First-principles data

r2SCAN + transition-state theory with a kT/h prefactor predicts that a silicon dangling bond back-bonded to three silicon atoms near the interface of HfO2 with Si(001) (0.7 Å into the Si from interface 2, the lower (001) face of Si against HfO2, total charge 0, reaction: Si• + HF → Si-F + H) (remark: one path at one site in one model; the released atom ends up bonded, not free; more than one step, with one saddle converged; a carrier stays in the bands, so the reacting atoms have another charge; not checked against measurements) has a log10(k_reverse [s⁻¹]) at 125 °C, incl. ZPE of 1.7 and a log10(k_reverse [s⁻¹]) at 400 °C, incl. ZPE of 6.5. RPBE//r2SCAN+rVV10 gives the reaction Cl* + H* → HCl(g) (recombinative desorption) at two top atoms that face each other across a trough (Al-Cl and As-H) on otherwise clean AlAs(110) (1.36 nm² cell) (remark: not checked against measurements) a reaction energy ΔE with the products at infinite separation of 0.96 eV. DFT-PBEsol gives a supported Ta_3 cluster on bare TaC(100) (putative global minimum, unreacted with the surface) (remark: the same calculation in r2SCAN+rVV10 missed its lab check; the intact adatom is only metastable; rests on an intact structure that is metastable against reacting with the surface) an average adatom–adatom binding energy per atom of the cluster, isolated-adatom reference (positive = attractive) of 1.32 eV and a binding energy of one atom to the rest of the adsorbed cluster, relative to an isolated adatom (positive if bound) of 1.78 eV. optB88-vdW on rev-vdW-DF2 geometries gives an ordered monolayer of the alcohol C10H5F17O (R-OH → RO* + H*, R = 1H,1H,2H,2H-perfluorodecyl, H* on a surface anion) on bare (001) surface of the monoclinic polymorph of ZrO2 (Γ = 2.48 molecules nm⁻², 2/cell) (remark: this kind of calculation missed its lab check; such changes were mostly too negative; the surface may rebuild to a lower form) a work function shift relative to the uncoated surface, from the vacuum potential step in the absence of band bending of -0.47 eV. G₀W₀@r2SCAN + r2SCAN relaxation energies predicts that Al on La's site in cubic La2O3 [Ia-3] (on the 24d site with 6 O neighbours at a mean 2.45 Å) (remark: r2SCAN misplaces the host's 4f levels; a charge may not be stable; the host's gap may be too narrow; not converged with the cell's size; not checked against measurements) has a double acceptor level (-/2-) above Ev of 5.09 eV. r2SCAN+rVV10 predicts that the band of the bend of OH bonded to Al and Hf (one mode per cell) at the reacting site after the step Hf-O-H* + AlMe3 → Hf-O-AlMe2* + CH4 (earlier: HfCl4 binds at O-H and loses Cl as HCl, then H2O replaces the grafted group's Cl with OH, releasing HCl (three times)) on hydroxylated α-cristobalite SiO2(101) (single silanols, 4.9 OH/nm²) (supercell cross-section 1.6 nm²) (remark: not checked against measurements; the product may have lower forms) has an IR intensity per cell from the dynamic dipole normal to the surface of 110 km/mol. r2SCAN ΔSCF on r2SCAN+rVV10 geometries gives a Si atom (in SiH2; bonded to 2 H, and to 3 Co of the surface) of the adsorbed product of the step SiH2Cl* → SiH2* + Cl* (earlier: SiH2Cl2 dissociates at its bond to Cl) on adsorbate-free Co (0001) facet (at a coverage of 1.19/nm²) (remark: not checked against measurements; the product may have lower forms) an EB(Si 2p3/2) + Φ(adsorbate-free surface) − EB(Si 2p3/2, Si bonded to 2 H and 2 Cl in SiH2Cl2 gas) of -4.70 eV, a Si 2p3/2 initial-state CLS (vs. Si bonded to 2 H and 2 Cl in gas-phase SiH2Cl2, adsorbate-free surface work function added) of -0.84 eV and a final-state (screening) part of the Si 2p3/2 shift (relative to Si bonded to 2 H and 2 Cl in gaseous SiH2Cl2, after adding the adsorbate-free surface's work function) of -3.86 eV. optB88-vdW//rev-vdW-DF2 predicts that Al(CH3)3 adsorbed on Mo(110) with a precoverage of 2.9 (CH3)3CN nm⁻² (cell cross-section 1.75 nm^2) (remark: the same calculation in rev-vdW-DF2 missed its lab check on clean surfaces; an adsorbed state may be short-lived; the clean surface's cell may differ in width) has a change in E_ads with respect to the pristine surface (positive = less strongly bound) of 1.14 eV. optB88-vdW//rev-vdW-DF2 gives HF* → F* + H* bond scission on Si-terminated NbSi2 (10-12) pre-covered with 16.3 F nm⁻² (cell cross-section 1.53 nm^2) (remark: the same calculation in rev-vdW-DF2 missed its lab check on clean surfaces' barriers; the surface itself rearranges; the layer has a lower arrangement that the search missed; the barrier may be too high, as the path starts above the reactants' lowest state; the layer rearranges into a higher form than its reference, and a lower one may exist; may include a further rebuilding of the surface) an ETS − EIS, with the adsorbed reactant as initial state of 1.31 eV. HSE06 on r2SCAN geometries predicts that a hydroxyl's H at interstitial H (charge +1) in amorphous In-Ga-Zn oxide (In:Ga:Zn = 1:1:4) (remark: such values missed their lab check, which had only other elements; a learned potential made the glass; most sites include a lasting rearrangement of the glass) has an average absolute quadrupolar coupling constant C_Q of H-2, 5 sites with its O bonded to 3 Zn of 0.240 MHz. harmonic transition-state theory on rev-vdW-DF2 predicts that HCOOH(a) → HCO(a) + OH(a) on chlorine-precovered ruthenium (0001) at 5.9 Cl nm⁻² (cell cross-section 1.02 nm^2) (remark: this method missed its lab check on clean surfaces' barriers; the barrier may be too high, as the path starts above the reactants' lowest state) has a log10(kf/s⁻¹) at 200 °C of 3.0, a log10(kf/s⁻¹) at 300 °C of 4.6, a log10(kf/s⁻¹) at 400 °C of 5.7 and a 300 °C reverse rate constant per site at unit coverages, log10(k/s⁻¹) of 5.7. BEEF-vdW on rev-vdW-DF2 geometries gives an ordered monolayer of the carboxylic acid C3H6O2 (R-COOH → RCOO* + ½ H2, R = ethyl) on Al(111) (clean surface) (Γ = 4.84 molecules nm⁻², 1/cell) (remark: not checked against measurements; a thicker slab binds a little more weakly) a ΔE_rxn per molecule (vs uncoated surface + gas, negative if favourable) of -1.76 eV. rev-vdW-DF2 gives the reaction Si2Cl6* → 2 SiCl3* on Si-terminated tetragonal MoSi2(112) precovered with 2.4 (CH3)3CN per nm² (cell cross-section 1.65 nm^2) (remark: this method missed its lab check on clean surfaces' barriers; only an estimate, as no saddle converged) an ETS − EIS, with the adsorbed reactant as initial state of 1.50 eV and a transition-state energy referenced to the vapor-phase reactant of 0.99 eV. ωB97X-D3(BJ) predicts that the transition state of the gas-phase protolysis Ni(CH2CHCH2)2 + HBr → Ni(CH2CHCH2)Br + CH3CHCH2 (singlet path) has an interatomic distance R(Ni-C) of the cleaving bond of 1.97 Å, a Ni–C Mayer BO (bond being broken) of 1.66, an interatomic distance R(H-Br) of the cleaving bond of 1.66 Å, a H–Br Mayer BO (bond being broken) of 0.52, a Ni···Br separation in the nascent bond of 2.60 Å and a Mayer's bond order for the nascent nickel-bromine bond of 0.40. BEEF-vdW on rescaled rev-vdW-DF2 geometries gives a single Rh-for-Al substitution in the terminating Al plane of RuAl(100) (remark: the same calculation in rev-vdW-DF2 missed its lab check on pure metals) a substitution energy of Rh for Al relative to bulk Rh and bulk Al of 1.66 eV and an energy of the impurity at this site relative to the same kind of site 5.8 Å deep (negative means more stable here) of -0.56 eV. transition-state theory on HSE06-D3(BJ)//r2SCAN+rVV10 with a ωB97M-V cluster correction predicts that the etch step Br2(g) → Br (on a further Ge and a further Ge) + Br (on a further H), with the surface's Ge-Ge and Ge-H parted, which frees HBr (the first reaction of Br2 near the Ge-Ge back bond of (*Ge)(*GeH)2GeH) on (110) surface of germanium with every outermost atom terminated by a single hydrogen atom (supercell cross-section 1.36 nm²) (remark: r2SCAN+rVV10 missed its lab check on barriers; another bond may react more easily) has a log10 of the rate of passage through the TS in s⁻¹ per free site from the gas-phase reactant at 1 Torr and 25 °C of -15.3, a log10 of the rate of passage through the TS in s⁻¹ per free site from the gas-phase reactant at 1 Torr and 250 °C of -8.0, a log10 of the rate of passage through the TS in s⁻¹ per free site from the gas-phase reactant at 1 Torr and 600 °C of -4.0 and a log₁₀[k(25 °C)/s⁻¹] for reaction from the adsorbed complex of -6.5.